Calculated properties

Q: What does HSE06 ΔSCF on r²SCAN+rVV10 geometries give for a C atom (bonded to H, O and 2 C; one of 3 alike) of intact adsorbed Al(OiPr)3 on (101)-oriented α-cristobalite SiO2 with a single-silanol surface concentration of 4.9 × 10¹⁴ cm⁻² (coverage = 0.61/nm2) (remark: not checked against measurements)?
A: The core-level C 1s binding-energy shift (relative to C bonded to H, O and 2 C in gaseous Al(OiPr)3) is -0.38 eV.